Simulation summary

formula & symmetry & method & volume [A^3/atom] \\
\hline
HfZr2Se4 & P1 & DFT-PBEsol & 22 \\
NaLiMnI3Br & P1 & PET-OMat-S (machine-learned potential) & 41 \\
Janus SnSSe & P3m1 & r2SCAN+D3(BJ) & 25 \\
Ag3CuAl3 & I4mm & DFT-PBEsol & 15 \\